Relaxed structures from a DFT study of Te on As's site at the As core of the Frank partial of vacancy type in GaAs (F-43m)

They can include metastable forms and reference structures, such as a clean host or a free molecule. Learned potentials proposed many of the starting structures, and made any amorphous part.

The defect in the dipole's cell (As307Ga308Te, net moment 1 μB), relaxed in r2SCAN:
616
Lattice="21.3215 -21.2769 -1.8854 20.0624 21.2769 1.9412 0 0 16.0337" pbc="T T T"
As 23.973 -11.877 0.048
Ga 26.291 -11.039 0.028
As 26.294 -8.581 0.032
Ga 28.539 -7.608 0.007
As 33.071 -7.437 0.034
Ga 7.866 -6.644 0.043
As 28.513 -5.201 0.021
Ga 24.01 -4.544 0.04
As 7.911 -4.177 0.034
Ga 30.556 -3.876 0.034
As 35.281 -3.727 0.05
Ga 10.277 -3.625 -0.034
Ga 3.353 -2.964 0.028
As 24.102 -2.11 0.038
Ga 29.542 -1.695 0.039
Ga 26.364 -1.224 0.022
As 3.494 -0.478 0.04
As 37.709 -0.353 0.048
As 19.106 -18.343 0.088
Ga 21.494 -17.581 0.09
As 21.585 -15.118 0.07
Ga 23.943 -14.341 0.059
Ga 16.948 -14.103 0.075
As 17.004 -11.639 0.068
Ga 19.349 -10.95 0.063
Ga 12.432 -10.409 0.076
As 19.381 -8.5 0.061
As 12.448 -7.955 0.087
Ga 21.703 -7.756 0.051
Ga 14.815 -7.395 0.057
Ga 35.276 -6.25 0.053
As 21.71 -5.31 0.052
As 14.847 -4.963 0.059
Ga 17.191 -4.33 0.066
Ga 37.64 -2.848 0.055
As 17.243 -1.91 0.088
Ga 19.558 -1.175 0.067
Ga 12.683 -0.616 0.111
Ga 14.941 2.096 0.236
As 12.593 1.706 0.942
Ga 9.472 7.602 1.812
As 7.371 6.182 1.939
As 14.094 7.672 1.932
As 9.535 10.055 1.881
Ga 11.688 11.356 1.917
Ga 27.462 -14.289 2.032
As 27.479 -11.784 2.039
Ga 29.683 -10.603 2.018
As 29.762 -8.144 2.032
Ga 25.153 -7.766 2.039
Ga 31.893 -6.769 2.042
As 25.153 -5.315 2.041
Ga 27.411 -4.384 2.026
As 31.89 -4.261 2.04
As 4.495 -3.85 2.032
Ga 6.881 -3.191 2.048
Ga 34.056 -2.927 2.047
As 27.727 -1.953 2.029
Ga 22.995 -1.25 2.047
As 7.143 -0.692 2.044
As 34.066 -0.302 2.04
Ga 4.803 0.302 2.026
Ga 38.951 0.454 2.049
Ga 31.875 0.995 2.03
As 22.989 1.178 2.043
Ga 25.297 1.953 2.032
As 4.961 2.806 2.008
As 32.158 3.476 2.021
Ga 7.362 3.597 2.01
Ga 34.542 4.031 2.022
As 25.303 4.359 2.023
As 18.545 4.523 2.05
Ga 27.648 4.925 2.02
Ga 20.833 5.304 2.027
As 34.653 6.516 2.011
As 27.726 7.357 2.005
As 20.848 7.743 1.995
Ga 30.105 7.859 2.007
Ga 23.163 8.479 1.997
Ga 16.341 8.594 1.97
As 30.127 10.315 1.998
As 23.189 10.921 1.983
As 16.311 11.035 1.951
Ga 25.53 11.6 1.988
Ga 18.617 11.87 1.966
As 25.563 14.046 1.977
As 18.639 14.325 1.955
Ga 20.979 15.103 1.966
As 21.044 17.562 1.957
As 22.676 -18.41 2.1
Ga 17.938 -17.491 2.091
As 25.121 -15.152 2.065
As 18.065 -15.013 2.079
Ga 20.426 -14.279 2.076
As 20.482 -11.815 2.066
As 13.55 -11.34 2.069
Ga 22.818 -11.046 2.055
Ga 15.902 -10.72 2.072
As 22.844 -8.588 2.052
As 15.925 -8.27 2.072
As 8.96 -7.576 2.053
Ga 18.271 -7.625 2.066
Ga 11.309 -6.974 2.062
As 18.296 -5.188 2.069
As 11.324 -4.492 2.066
Ga 20.61 -4.456 2.059
Ga 13.732 -4.129 2.068
As 20.689 -2.019 2.06
As 13.709 -1.735 2.078
Ga 16.083 -1.082 2.083
As 16.262 1.312 2.1
Ga 18.528 2.094 2.062
Ga 13.986 5.281 2.139
As 11.569 4.786 2.588
As 12.751 1.492 3.419
As 10.848 6.919 3.693
Ga 12.901 8.301 3.916
As 12.895 10.73 3.927
As 15.15 14.258 3.944
As 17.503 17.601 3.948
As 19.967 20.875 3.946
Ga 26.278 -11.038 4.043
As 26.285 -8.578 4.046
As 12.451 -7.944 4.043
Ga 28.514 -7.576 4.03
As 33.075 -7.453 4.044
As 28.498 -5.178 4.039
Ga 24.014 -4.546 4.048
Ga 30.553 -3.873 4.042
As 35.281 -3.73 4.049
Ga 3.35 -2.966 4.028
Ga 29.54 -1.693 4.022
Ga 26.367 -1.23 4.045
As 3.49 -0.482 4.002
Ga 1.156 0.393 3.996
As 30.535 0.502 4.039
Ga 35.36 0.518 4.036
As 26.397 1.15 4.046
Ga 21.864 2.017 4.049
Ga 15.052 2.117 4.034
As 8.549 2.601 4.038
As 35.618 3.048 4.031
Ga 3.745 3.647 3.992
As 28.737 4.116 4.043
As 21.919 4.451 4.038
Ga 31.125 4.477 4.037
Ga 24.225 5.191 4.043
Ga 17.436 5.351 4.049
As 31.213 6.934 4.017
Ga 33.577 7.478 4.018
As 24.274 7.62 4.002
As 17.442 7.783 3.991
Ga 26.614 8.273 3.988
Ga 19.738 8.587 4
As 26.644 10.705 3.986
As 19.75 11.034 3.977
Ga 29.018 11.243 3.999
Ga 15.136 11.782 3.954
Ga 22.076 11.793 3.984
As 22.118 14.247 3.973
Ga 24.47 14.958 3.983
Ga 17.469 15.133 3.957
Ga 19.871 18.399 3.956
As 19.105 -18.344 4.1
Ga 21.491 -17.584 4.103
As 21.582 -15.121 4.083
Ga 23.939 -14.344 4.072
Ga 16.946 -14.109 4.081
As 23.964 -11.878 4.062
As 17.004 -11.644 4.073
Ga 19.35 -10.952 4.071
Ga 12.439 -10.397 4.059
As 19.383 -8.502 4.068
Ga 21.705 -7.757 4.059
Ga 14.816 -7.379 4.083
Ga 7.863 -6.653 4.061
Ga 35.276 -6.255 4.057
As 21.713 -5.312 4.06
As 14.842 -4.944 4.093
Ga 17.19 -4.33 4.075
As 7.902 -4.186 4.066
Ga 37.639 -2.848 4.062
As 24.103 -2.112 4.052
As 17.249 -1.911 4.067
Ga 19.561 -1.169 4.056
Ga 12.7 -0.81 4.132
As 37.708 -0.352 4.052
Ga 8.237 0.095 4.144
As 19.565 1.262 4.091
As 15.173 4.51 4.088
Ga 10.269 -3.658 4.171
Ga 11.019 3.092 4.26
As 10.345 -1.24 4.809
Ga 28.612 1.827 4.8
Ga 9.542 7.359 5.798
As 9.595 9.902 5.836
As 7.347 6.149 5.901
As 13.999 7.534 5.943
Ga 11.684 11.329 5.927
Ga 27.492 -14.309 6.046
As 27.49 -11.801 6.036
Ga 29.714 -10.655 5.962
As 29.774 -8.178 6.007
Ga 31.89 -6.771 6.04
Ga 27.409 -4.374 6.047
As 31.888 -4.259 6.046
As 4.468 -3.857 6.039
As 27.745 -1.947 6.047
As 34.127 -0.333 6.048
Ga 4.662 0.331 6.026
Ga 31.934 0.873 6.04
Ga 25.223 1.912 6.04
As 4.949 2.816 5.994
As 32.155 3.411 6.029
Ga 7.37 3.598 6.008
Ga 34.527 4.021 6.033
As 25.345 4.34 6.028
Ga 27.674 5.06 6.025
Ga 20.814 5.293 6.043
As 34.651 6.508 6.025
As 27.712 7.456 6.012
As 20.86 7.734 6
Ga 30.109 7.88 6.015
Ga 16.254 8.524 5.985
Ga 23.172 8.479 6.004
As 30.135 10.331 6.006
As 23.19 10.919 5.99
As 16.286 10.986 5.964
Ga 25.535 11.58 5.997
Ga 18.595 11.846 5.976
As 25.564 14.031 5.989
As 18.628 14.307 5.964
Ga 20.97 15.094 5.972
As 21.04 17.556 5.962
As 22.686 -18.408 6.11
Ga 17.935 -17.49 6.1
As 25.136 -15.151 6.074
As 18.061 -15.011 6.088
Ga 20.421 -14.277 6.084
As 20.48 -11.814 6.076
As 13.54 -11.32 6.076
Ga 22.815 -11.044 6.066
Ga 15.901 -10.735 6.078
As 22.842 -8.585 6.064
As 15.928 -8.291 6.075
Ga 25.15 -7.761 6.052
As 8.976 -7.586 6.063
Ga 18.27 -7.631 6.074
Ga 11.36 -7.101 6.075
As 25.152 -5.31 6.054
As 18.292 -5.195 6.077
As 11.411 -4.674 6.081
Ga 20.605 -4.462 6.065
Ga 13.746 -4.023 6.098
Ga 6.835 -3.179 6.06
Ga 34.071 -2.945 6.054
As 20.661 -2.027 6.068
As 13.858 -1.58 6.135
Ga 22.972 -1.261 6.055
Ga 16.205 -1.039 6.086
As 6.918 -0.65 6.08
Ga 38.957 0.452 6.059
As 22.943 1.166 6.052
As 16.065 1.365 6.133
Ga 18.395 2.108 6.08
As 18.514 4.535 6.07
Ga 13.898 5.087 6.073
As 12.108 3.445 6.388
As 10.375 -1.198 7.337
Ga 28.613 1.829 7.274
As 10.695 6.892 7.844
Ga 12.825 8.22 7.931
As 12.876 10.678 7.934
Ga 26.29 -11.039 8.046
As 26.293 -8.581 8.049
Ga 28.539 -7.609 8.027
As 33.07 -7.444 8.048
As 28.512 -5.201 8.04
As 7.914 -4.18 8.046
Ga 10.278 -3.627 7.981
Ga 3.353 -2.962 8.044
Ga 26.363 -1.224 8.04
Ga 8.32 0.2 7.961
Ga 1.157 0.395 8.032
As 30.534 0.502 8.039
As 26.398 1.156 8.035
As 8.582 2.824 8.033
As 35.617 3.045 8.038
Ga 3.762 3.648 7.997
As 28.737 4.123 8.013
As 21.928 4.448 8.039
Ga 31.126 4.479 8.018
Ga 24.231 5.19 8.015
As 31.213 6.935 8.017
Ga 33.573 7.492 8.023
As 24.272 7.619 8.014
As 17.452 7.782 7.984
Ga 26.612 8.269 8.033
Ga 19.746 8.585 7.993
As 26.641 10.701 8.012
As 19.752 11.031 7.981
Ga 29.014 11.238 8.011
Ga 15.112 11.767 7.956
Ga 22.076 11.79 7.99
As 22.112 14.244 7.98
As 15.143 14.251 7.952
Ga 24.462 14.952 7.986
Ga 17.464 15.131 7.963
As 17.504 17.601 7.955
Ga 19.876 18.401 7.964
As 19.988 20.878 7.956
As 19.105 -18.343 8.106
Ga 21.492 -17.581 8.108
As 21.584 -15.118 8.088
Ga 23.941 -14.34 8.076
Ga 16.948 -14.103 8.093
As 23.972 -11.876 8.066
As 17.004 -11.639 8.086
Ga 19.349 -10.95 8.081
Ga 12.433 -10.41 8.092
As 19.381 -8.5 8.079
As 12.449 -7.957 8.103
Ga 21.703 -7.756 8.069
Ga 14.817 -7.398 8.074
Ga 7.867 -6.649 8.059
Ga 35.274 -6.254 8.068
As 21.709 -5.31 8.07
As 14.85 -4.967 8.075
Ga 24.01 -4.544 8.058
Ga 17.193 -4.331 8.083
Ga 30.555 -3.876 8.052
As 35.28 -3.73 8.066
Ga 37.638 -2.849 8.071
As 24.101 -2.11 8.057
As 17.245 -1.911 8.106
Ga 29.541 -1.695 8.056
Ga 19.559 -1.175 8.085
Ga 12.698 -0.611 8.096
As 3.492 -0.477 8.055
As 37.708 -0.354 8.064
Ga 35.359 0.516 8.06
As 19.567 1.257 8.056
Ga 21.865 2.015 8.058
Ga 10.694 4.394 8.119
As 15.12 4.519 8.109
Ga 17.394 5.353 8.077
Ga 14.96 2.115 8.224
As 12.602 1.73 8.843
Ga 9.468 7.577 9.813
As 14.093 7.664 9.933
As 9.535 10.036 9.893
Ga 11.684 11.347 9.927
Ga 29.689 -10.614 10.032
As 29.765 -8.152 10.048
Ga 27.41 -4.383 10.044
As 4.501 -3.844 10.047
As 27.726 -1.952 10.048
As 7.16 -0.674 10.036
Ga 4.806 0.307 10.035
Ga 31.875 0.995 10.047
As 4.957 2.811 10.016
As 32.158 3.476 10.038
Ga 7.352 3.607 10.008
Ga 34.542 4.031 10.04
As 25.302 4.359 10.04
Ga 27.648 4.924 10.037
Ga 20.835 5.304 10.041
As 7.359 6.183 9.953
As 34.654 6.516 10.029
As 27.726 7.357 10.022
As 20.849 7.743 10.01
Ga 30.106 7.858 10.024
Ga 23.163 8.479 10.014
Ga 16.341 8.591 9.978
As 30.128 10.312 10.015
As 23.19 10.921 9.999
As 16.31 11.032 9.965
Ga 25.53 11.6 10.005
Ga 18.616 11.868 9.981
As 25.564 14.047 9.994
As 18.639 14.323 9.971
Ga 20.979 15.103 9.982
As 21.044 17.562 9.974
As 22.679 -18.41 10.115
Ga 17.938 -17.491 10.109
As 25.121 -15.152 10.083
As 18.065 -15.013 10.097
Ga 20.426 -14.279 10.094
Ga 27.461 -14.289 10.051
As 20.482 -11.815 10.084
As 27.48 -11.786 10.055
As 13.55 -11.34 10.086
Ga 22.818 -11.047 10.073
Ga 15.902 -10.719 10.09
As 22.844 -8.588 10.07
As 15.925 -8.269 10.091
Ga 25.153 -7.766 10.056
As 8.961 -7.579 10.068
Ga 18.271 -7.624 10.084
Ga 11.31 -6.975 10.077
Ga 31.893 -6.773 10.057
As 25.152 -5.315 10.059
As 18.295 -5.187 10.088
As 11.325 -4.493 10.08
Ga 20.609 -4.455 10.077
As 31.891 -4.264 10.056
Ga 13.733 -4.126 10.079
Ga 6.89 -3.184 10.051
Ga 34.056 -2.928 10.063
As 20.687 -2.018 10.08
As 13.704 -1.731 10.082
Ga 22.993 -1.249 10.065
Ga 16.079 -1.08 10.097
As 34.066 -0.302 10.056
Ga 38.949 0.454 10.066
As 22.987 1.178 10.063
As 16.251 1.315 10.11
Ga 25.296 1.953 10.05
Ga 18.521 2.092 10.081
As 18.548 4.523 10.054
Ga 14.002 5.271 10.126
As 11.572 4.774 10.496
As 12.755 1.459 11.356
As 10.847 6.882 11.689
Ga 12.889 8.289 11.908
As 12.891 10.722 11.937
Ga 28.516 -7.578 12.044
Ga 3.353 -2.965 12.044
Ga 29.54 -1.693 12.037
As 3.493 -0.481 12.013
Ga 1.158 0.394 12.009
Ga 15.036 2.109 12.049
As 8.502 2.586 12.039
Ga 10.955 3.007 12.027
As 35.618 3.048 12.048
Ga 3.749 3.647 12.01
As 31.213 6.934 12.034
Ga 33.577 7.478 12.036
As 24.273 7.62 12.019
As 17.442 7.787 12.004
Ga 26.613 8.272 12.004
Ga 19.74 8.589 12.014
As 26.644 10.705 12.003
As 19.752 11.036 11.992
Ga 29.019 11.241 12.015
Ga 15.133 11.779 11.966
Ga 22.078 11.795 12
As 15.149 14.256 11.959
As 22.121 14.25 11.989
Ga 24.474 14.962 11.999
Ga 17.468 15.132 11.972
As 17.502 17.6 11.964
Ga 19.871 18.398 11.972
As 19.965 20.875 11.962
As 19.108 -18.344 12.117
Ga 21.495 -17.585 12.121
As 21.584 -15.121 12.101
Ga 23.942 -14.345 12.091
Ga 16.946 -14.109 12.098
As 23.966 -11.879 12.079
As 17.004 -11.644 12.091
Ga 19.349 -10.952 12.088
Ga 26.279 -11.04 12.06
Ga 12.439 -10.397 12.075
As 26.286 -8.58 12.063
As 19.382 -8.501 12.086
As 12.45 -7.943 12.06
Ga 21.705 -7.757 12.076
As 33.077 -7.455 12.058
Ga 14.814 -7.374 12.1
Ga 7.863 -6.653 12.073
Ga 35.278 -6.254 12.073
As 21.712 -5.312 12.078
As 28.5 -5.18 12.054
As 14.837 -4.936 12.11
Ga 24.013 -4.546 12.066
Ga 17.187 -4.327 12.093
As 7.902 -4.186 12.074
Ga 30.554 -3.874 12.057
As 35.281 -3.73 12.065
Ga 37.639 -2.847 12.078
As 24.102 -2.112 12.07
As 17.241 -1.907 12.084
Ga 19.556 -1.168 12.074
Ga 26.366 -1.23 12.063
Ga 12.692 -0.819 12.144
As 37.709 -0.352 12.069
As 30.535 0.501 12.056
Ga 35.36 0.517 12.052
As 26.398 1.151 12.063
As 19.557 1.263 12.111
Ga 21.858 2.018 12.068
As 28.737 4.116 12.06
As 15.193 4.505 12.077
As 21.916 4.451 12.055
Ga 31.125 4.477 12.055
Ga 24.223 5.191 12.06
Ga 17.456 5.354 12.054
Ga 10.269 -3.662 12.185
Ga 8.231 0.072 12.158
As 10.342 -1.245 12.829
Ga 28.613 1.827 12.817
Ga 9.554 7.343 13.818
As 9.604 9.891 13.85
As 7.351 6.149 13.919
Ga 11.689 11.328 13.94
Ga 29.718 -10.658 13.975
As 29.776 -8.18 14.021
Ga 4.663 0.325 14.04
As 4.957 2.811 14.009
As 32.155 3.411 14.047
Ga 7.375 3.608 14.047
As 25.344 4.341 14.046
Ga 27.673 5.06 14.042
As 34.651 6.508 14.042
As 27.712 7.456 14.029
As 14.005 7.609 13.963
As 20.858 7.734 14.016
Ga 30.108 7.88 14.032
Ga 23.171 8.479 14.021
Ga 16.276 8.551 14.002
As 30.134 10.332 14.024
As 23.19 10.919 14.006
As 16.292 11.005 13.981
Ga 25.534 11.58 14.013
Ga 18.603 11.854 13.993
As 25.564 14.031 14.006
As 18.631 14.314 13.981
Ga 20.973 15.097 13.989
As 21.042 17.558 13.978
As 22.692 -18.409 14.127
Ga 17.936 -17.49 14.117
As 25.142 -15.153 14.092
As 18.062 -15.011 14.105
Ga 20.422 -14.278 14.101
Ga 27.499 -14.311 14.07
As 20.48 -11.814 14.093
As 27.493 -11.803 14.053
As 13.539 -11.319 14.093
Ga 22.815 -11.044 14.083
Ga 15.9 -10.733 14.094
As 22.843 -8.585 14.08
As 15.926 -8.288 14.092
Ga 25.151 -7.761 14.068
As 8.974 -7.582 14.079
Ga 18.269 -7.63 14.091
Ga 11.359 -7.101 14.092
Ga 31.893 -6.772 14.055
As 25.153 -5.311 14.07
As 18.291 -5.194 14.093
As 11.408 -4.675 14.099
Ga 20.604 -4.462 14.082
Ga 27.41 -4.375 14.062
As 31.889 -4.26 14.062
Ga 13.74 -4.016 14.117
As 4.463 -3.864 14.056
Ga 6.829 -3.193 14.069
Ga 34.072 -2.945 14.07
As 20.659 -2.027 14.084
As 27.745 -1.947 14.062
Ga 22.971 -1.26 14.072
Ga 16.195 -1.038 14.104
As 6.906 -0.674 14.086
As 34.127 -0.333 14.065
Ga 38.959 0.452 14.075
Ga 31.934 0.873 14.056
As 22.943 1.167 14.068
Ga 25.222 1.912 14.056
Ga 18.382 2.11 14.099
Ga 34.527 4.021 14.05
As 18.509 4.536 14.088
Ga 14.077 5.199 14.091
Ga 20.812 5.293 14.06
As 13.845 -1.568 14.163
As 16.044 1.368 14.159
Te 12.033 3.522 14.348
Ga 28.613 1.829 15.29
As 10.365 -1.197 15.362
As 10.716 6.937 15.879
Ga 8.281 0.17 15.99
Ga 1.161 0.395 16.05
Ga 3.772 3.645 16.017
As 28.737 4.122 16.029
Ga 31.126 4.479 16.035
Ga 24.229 5.19 16.032
As 31.212 6.936 16.034
Ga 33.573 7.493 16.04
As 24.271 7.619 16.03
As 17.449 7.784 16.005
Ga 12.834 8.258 15.974
Ga 26.611 8.27 16.05
Ga 19.745 8.584 16.012
As 12.884 10.706 15.954
As 26.64 10.701 16.029
As 19.751 11.031 15.999
Ga 29.013 11.241 16.027
Ga 15.119 11.784 15.978
Ga 22.075 11.788 16.008
As 22.11 14.241 15.997
As 15.148 14.264 15.969
Ga 24.459 14.947 16.004
Ga 17.469 15.138 15.981
As 17.507 17.606 15.972
Ga 19.879 18.404 15.981
As 19.992 20.88 15.972
As 30.534 0.502 16.055
Ga 35.36 0.516 16.077
As 26.399 1.155 16.051
As 19.566 1.257 16.069
Ga 21.864 2.015 16.072
As 8.574 2.792 16.061
As 35.618 3.045 16.054
As 21.925 4.449 16.058
Ga 17.402 5.353 16.104
As 15.125 4.509 16.161
Ga 10.505 4.493 16.332
